Computed values

## 4H-silicon carbide, Fᵢ-Sc_Si pair, 4H polytype, charge -1, spin 1/2, on the quasi-cubic site of Si, about C1 symmetry
DD-PBE0 on HSE06 geometries results
remark: this charge is never the stable one
total spin population on the C atoms: 0.84 electrons
total spin population on the F atoms: 0.02 electrons
total spin population on the Sc atoms: 0.10 electrons
total spin population on the Si atoms: 0.05 electrons